1. Cu-Ag-Al compound Cu<sub>3</sub>Ag<sub>3</sub>Al<sub>2</sub> [#25], 1 + 1 superlattice: r2SCAN avg. distance from Ag to its 12 NNs 2.748 Å